Calculated properties

Crystal, Case, Functional, Remark, Result
wurtzite-type ZnO with cadmium substituted on 8.33% of the cation sites, "(0001) film, εxx = εyy = -3%, single SQS cell (Zn44Cd4O48)", r²SCAN, not checked against measurements, squared thickness-mode coupling factor k_t² 4.0 %
"Si(100)-(2×1), with one H on each dimer atom, then modified (H replaced by I: 1.7 per nm²)", "recoil ejection of SiI from the surface, kick along the outward normal to the group SiI as a whole, which has 3 Si-Si bonds to the surface and whose Si lies 2.28 Å below the highest atom, 1.18 nm² cell at 0 K, one trajectory after a recoil of 31.24 eV, the departing fragment being the kicked atoms with any ligands that hung on them, less any that have broken away", r2SCAN molecular dynamics, -, height of the departing fragment above its starting position at 62.64 fs 3.55 angstrom; height of the departing fragment above its starting position at 72.18 fs 4.04 angstrom